crystal & symmetry & system & theory & remark & result \\
\hline
interstitial boron impurity at the [001]-axis Σ5 (210) symmetric tilt boundary in Cu3Au-type Al3Sc & - & GB solute coverage = 0.89 atoms nm⁻² & RPBE & not checked against measurements & minimum E_seg with respect to an equivalent bulk Al3Sc site (negative if bound) -0.71 eV \\
bare Pnma-NiSi(010) (b < a, c) & - & reaction Ru(tmm)(CO)3 → Ru(tmm)(CO)2* + CO* (with further changes of bonds; Ru(tmm)(CO)3 = tricarbonyl(trimethylenemethane)ruthenium), supercell area of 1.13 nm² & optB88-vdW//r2SCAN+rVV10 & r2SCAN+rVV10 missed its lab check on barriers; the slab has a lower form & ETS − E(separated reactants) -1.14 eV \\
pristine NiAl(110) & - & C atom (in C2H5; bonded to 2 H and C, and to Al and 2 Ni of the surface) of reacted GaEt3 (split into C4H10Ga (on Al and Ni) and C2H5 (on Al and Ni)), coverage 1.08 × 10¹⁴ cm⁻² & r2SCAN ΔSCF on r2SCAN+rVV10 geometries & not checked against measurements; other products may be lower & core-level C 1s binding-energy shift (relative to C bonded to 2 H, C and Ga in gaseous GaEt3, after adding the adsorbate-free surface's work function) -0.77 eV; initial-state part of the C 1s shift (relative to C bonded to 2 H, C and Ga in gaseous GaEt3, after adding the adsorbate-free surface's work function) 2.08 eV; final-state (screening) part of the C 1s shift (relative to C bonded to 2 H, C and Ga in gaseous GaEt3, after adding the adsorbate-free surface's work function) -2.85 eV \\
amorphous indium gallium oxide (In:Ga = 1:2 in atomic ratio) with interstitial chlorine & - & site with chloride when q = -1, Cl–Ga and Cl–In bond lengths 2.47 and 2.50 Å respectively, n-type limit with EF at the CBM, vs. 1/2 Cl2 & DD-PBE0 & a learned potential made the glass; not checked against measurements; one site in one model & ΔEf (charge -1) -0.85 eV \\
model SiOCH: methylated a-SiO2, 2.8 Si-CH3 nm⁻², 1.4 OH nm⁻² & - & reaction O-[C3H9Si]* + Si2Cl6 → O-Si(SiCl3)Cl2* + [C3H9Si]Cl at a full inhibitor layer of (dimethylamino)trimethylsilane (bound by SiMe3(NMe2) + H* → SiC3H9* + C2H7N; 0.7 per nm²), 1.45 nm² surface unit cell, gas-phase pressure of 10 Pa & transition-state theory on rev-vdW-DF2//r2SCAN+rVV10 & not checked against measurements; an unconfirmed saddle; one patch of a glass that a learned potential made; the slab may have a lower form; with estimated vibrations & log k (base 10, k in s⁻¹) for the surface reaction from the adsorbed state at 400 °C -5.9 \\
Ti-doped InGaZnO4 (R3m, 11.1% of Zn sites substituted, 1.4×10²¹ cm⁻³) & - & crystalline, separate Ga and Zn layers, periodic dopants (q = 0), undoped r2SCAN cell, w/o SOC & DFT (r2SCAN) & the same calculation in HSE06 missed its lab check; dopant states pin the Fermi level, so the carrier count is an estimate & electron conductivity effective mass 0.550 m_0; unscreened Drude plasma energy 2.01 eV \\
RuTi & Pm-3m & cobalt on the ruthenium site & optB86b-vdW on r2SCAN geometries & - & Co site moment, m(Co) 0.61 μ_B \\
sinoite (disilicon dinitride oxide) & - & pair made of carbon on the nitrogen site and an oxygen vacancy, charge +2, spin 1/2, about C1 symmetry, nucleus: Si with 1 O at 1.62 Å, 2 N at 1.72 Å and 1 C at 1.81 Å, 1.81 Å from the atom with the most spin & PBEsol on HSE06 geometries & - & Voronoi spin population of the atom 0.014 electrons \\
Cl-terminated Si(100)-(2×1), one Cl per surface dimer atom & - & reaction Ru(dmbd)(CO)3 → Ru(dmbd)(CO)2* + CO (Ru(dmbd)(CO)3 = tricarbonyl(2,3-dimethylbutadiene)ruthenium), supercell area of 1.18 nm² & r2SCAN+rVV10 & this method missed its lab check on barriers; the saddle may be that of another motion & energy barrier with respect to the adsorbed state 1.84 eV; ETS − E(separated reactants) 1.31 eV \\
Al(C2H5)Br adsorbed on Al-terminated Al3Ta(110) & - & - & rev-vdW-DF2 & - & net atoms-in-molecules (AIM) charge of the adsorbate -0.30 e; ΔΦ upon adsorption (1 adsorbate per 1.4 nm²) 0.07 eV; ω_max of the adsorbate (harmonic) 2980 cm^-1 \\
gas-phase ion-pair formation e⁻ + SnF4(SMe2) → SnF4⁻ + Me2S⁺ + e⁻ & - & - & ωB97M-V//ωB97X-D3(BJ) & not checked against measurements & thermochemical threshold at 0 K 7.08 eV \\
gaseous ZrCl(NMe2)⁻ & - & doublet, anion of: chloro(dimethylamido)zirconium & ωB97M-V//ωB97X-D3(BJ) & - & ΔE_elec (quartet − doublet) 0.45 eV \\
gas-phase dissociative electron attachment e⁻ + NHMe → NMe + H⁻ & - & parent molecule: methylaminyl radical & ωB97M-V//ωB97X-D3(BJ) & not checked against measurements & thermochemical threshold at 0 K 2.81 eV \\
Mg and Ti co-doped wurtzite GaN (4.17% and 4.17% of cation sites, respectively) & - & no applied stress, one SQS realization with cell contents Ga44Mg2Ti2N48, uniformly poled (one domain) & r2SCAN+rVV10 & not checked against measurements & elastic stiffness C11 348 GPa; elastic stiffness C12 136 GPa; elastic stiffness C13 102 GPa; elastic stiffness C33 375 GPa; elastic stiffness C44 92 GPa \\
TiO2 in the rutile structure with Nd on 2 of the Ti sites and 1 O site left vacant in 16 formula units & - & lowest-energy arrangement identified, unstressed, P1, a ≤ b in the ideal rutile setting, single-domain constant-strain response at 0 K & DFT (LDA) & the same calculation in r2SCAN+rVV10 missed its lab check; the rutile cell is partly reconstructed; the rutile cell can't hold a distortion that may lower it; the cell is polar, so this may be a frozen ferroelectric's response; undoped rutile TiO2 comes out much too soft & secant permittivity along c between ±1 MV/cm 122; induced polarization at 1 MV/cm in the stiffer direction along the c axis 8.81 μC/cm2; electrostatic energy density stored under a c-axis field of 1 MV/cm in the stiffer sense 4.13 J/cm³; induced dipole moment per unit volume at 1 MV/cm along +c or −c, whichever is dielectrically softer 12.54 μC/cm2; electrostatic energy density stored under a field of 1 MV/cm applied in the softer sense of the c axis 6.34 J/cm³ \\
gas-phase reaction SiMe3Cl → SiMe3 + Cl & - & - & CCSD(T)//PBE0-D3(BJ) & - & bond strength as the dissociation enthalpy at T = 298 K 486.7 kJ/mol \\